Computed values

B4NP2As (Cm, #8) | r2SCAN meta-GGA | electron effective mass: 0.37 m_e
Mg2ZnCdSe4 (Cm), +3% biaxial strain in the (010) plane, other dimensions held | r2SCAN meta-GGA | lowest optical phonon at the zone centre (negative if imaginary): 49.23 cm⁻¹ | mean electronic relative permittivity: 5.241 | long-wavelength refractive index (mean over directions): 2.289
Ge4C (R3m, #160) | GGA-PBEsol | lowest optical phonon at the zone centre (negative if imaginary): 48.44 cm⁻¹
SrHfSb (I4/mmm) | MACE-MPA-0 (machine-learned potential) | elastic constant C44: 26.65 GPa | Poisson's ratio (Hill average): 0.288 | longitudinal speed of sound in a polycrystal: 3.352 km/s | transverse speed of sound in a polycrystal: 1.829 km/s | elastic Debye temperature: 197.5 K
Mg5ZnO6 (magnesium zinc oxide) (R32, #155), +1% biaxial strain in the (0001) plane | M06-SX | theoretical band gap: 4.65 eV
ordered Sr0.5Ca0.5Sb2 (P-1, #2) | HSE06 hybrid DFT | volume: 30.8 Å³/atom
Sn3Si6C (Imm2, #44) | r2SCAN meta-GGA | density of states within about 0.2 eV of the Fermi level: 0.121 states/eV per atom
21R-SiC | GGA-PBEsol | static dielectric constant: 10.6 [observed: SiC (wurtzite, P63mc): static permittivity = 10 (298 K)]
BaCaBiF (barium calcium bismuth fluoride) (P4/nmm, #129) | r2SCAN meta-GGA | formation energy: -2.22 eV/atom
Cd3MgSe2Te2 (P3m1, #156) | GGA-PBEsol | elastic constant C13: 31.47 GPa | elastic constant C33: 71.69 GPa | elastic constant C44: 10.80 GPa | Poisson's ratio (Hill average): 0.364 | longitudinal speed of sound in a polycrystal: 3.438 km/s | transverse speed of sound in a polycrystal: 1.589 km/s
CaOBr (C2/m, #12) | r2SCAN+D3(BJ) (remark: doubtful) | hole mass (harmonic mean over directions): 1.165 m_e
CeCoSi3 (cerium cobalt silicide) (Fmm2, #42) | r2SCAN meta-GGA | lattice constant c: 9.467 Å | density: 5.922 g/cm³ | mean distance to the nearest neighbour: 2.391 Å | mean distance from Si to its nearest neighbour: 2.246 Å
SnGeO2 (P4/nmm), +2% uniaxial strain along [100], other dimensions held | HSE06 hybrid DFT | theoretical smallest direct gap: 2.633 eV
ScInAl2N4 (scandium indium aluminum nitride) (R3m, #160), +1% biaxial strain in the (0001) plane | r2SCAN meta-GGA | volume: 10.3 Å³/atom
Ba-In-Ga compound BaIn2Ga2 (I4/mmm, #139) | PET-OMat-S (machine-learned potential) | formation energy: -0.41 eV/atom
Ru2Ge (ruthenium germanide) (Immm, #71) | AM05 | volume: 14.1 Å³/atom